[r2SCAN+SOC] Ta₄SiSe₈ in F4̄3m: V/N = 22 Å^3/atom
[r2SCAN+SOC] Cu3PtZn in C2/c: computed E_g = 0.0 eV